{"compound": "gaseous RhCl2(OH)", "system": "name: dichloro(hydroxo)rhodium", "method": "ωB97X-D3(BJ)", "remark": "a ground state's spin is unsure", "Rh-Cl distance (center to ligand) [Å]": 2.171, "Rh-O distance [Å]": 1.809, "Cl-Rh-Cl angle [degrees]": 103, "smallest Cl-Rh-O angle [degrees]": 115, "largest Cl-Rh-O angle [degrees]": 116}
{"compound": "the gas-phase ligand exchange RhCl(PF3)2 + Si2H6 → RhH(PF3)2 + SiH3SiH2Cl", "method": "ωB97X-D3(BJ)", "Rh-Cl distance (reacting bond in the first reactant) [Å]": 2.26, "Rh-Cl Mayer bond order (reacting bond in the first reactant)": 0.86, "Hirshfeld charge on the Rh in the first reactant [e]": 0.13, "Si-H distance (reacting bond in the second reactant) [Å]": 1.49, "Si-H Mayer bond order (reacting bond in the second reactant)": 0.95, "Hirshfeld charge on the Si at the reaction site in the second reactant [e]": 0.2}
{"compound": "gaseous RhCl(OH)⁺", "system": "triplet, cation of: chloro(hydroxo)rhodium", "method": "ωB97X-D3(BJ)", "Rh-Cl distance [Å]": 2.129, "Rh-O distance [Å]": 1.789, "Cl-Rh-O angle [degrees]": 97}
{"compound": "an intermediate of the gas-phase ligand exchange RhCl(PF3)2 + AlH3 → RhH(PF3)2 + AlH2Cl", "system": "singlet, with both the old and the new bonds", "method": "ωB97X-D3(BJ)", "Rh-Cl distance (bond that the reaction breaks) [Å]": 2.39, "Rh-Cl Mayer bond order (bond that the reaction breaks)": 0.50, "Al-H distance (bond that the reaction breaks) [Å]": 1.78, "Al-H Mayer bond order (bond that the reaction breaks)": 0.40, "Rh-H distance (bond that the reaction forms) [Å]": 1.69, "Rh-H Mayer bond order (bond that the reaction forms)": 0.49}
{"compound": "RhCl3···HI precursor complex on the gas-phase protolysis pathway to RhCl2I + HCl", "system": "S = 0", "method": "ωB97X-D3(BJ)", "Rh-Cl distance (bond that the reaction breaks) [Å]": 2.19, "Rh-Cl Mayer bond order (bond that the reaction breaks)": 1.05, "H-I distance (bond that the reaction breaks) [Å]": 1.61, "H-I Mayer bond order (bond that the reaction breaks)": 0.96, "Rh-I distance (bond that the reaction forms) [Å]": 2.68, "Rh-I Mayer bond order (bond that the reaction forms)": 0.55}
{"compound": "gas-phase formation of Rh(CH3O)Cl2 and HCl from RhCl3 and CH3OH by protonolysis", "method": "ωB97X-D3(BJ)", "remark": "a ground state's spin is unsure", "Rh-Cl distance (reacting bond in the first reactant) [Å]": 2.16, "Rh-Cl Mayer bond order (reacting bond in the first reactant)": 1.09, "Hirshfeld charge on the Rh in the first reactant [e]": 0.47}
{"compound": "the gas-phase ligand exchange RhCl(CO)2 + Al(CH3)3 → Rh(CH3)(CO)2 + Al(CH3)2Cl", "method": "ωB97X-D3(BJ)", "Rh-Cl distance (reacting bond in the first reactant) [Å]": 2.24, "Rh-Cl Mayer bond order (reacting bond in the first reactant)": 0.84, "Hirshfeld charge on the Rh in the first reactant [e]": 0.27, "Al-C distance (reacting bond in the second reactant) [Å]": 1.96, "Al-C Mayer bond order (reacting bond in the second reactant)": 1.05, "Hirshfeld charge on the Al in the second reactant [e]": 0.59}
{"compound": "an intermediate of the gas-phase insertion RhCl3 + SiH2 → Rh(SiH2Cl)Cl2", "system": "singlet, with both the old and the new bonds", "method": "ωB97X-D3(BJ)", "Rh-Cl distance (bond that the reaction breaks) [Å]": 2.55, "Rh-Cl Mayer bond order (bond that the reaction breaks)": 0.38, "Rh-Si distance (bond that the reaction forms) [Å]": 2.19, "Rh-Si Mayer bond order (bond that the reaction forms)": 1.09, "Si-Cl distance (bond that the reaction forms) [Å]": 2.11, "Si-Cl Mayer bond order (bond that the reaction forms)": 0.94}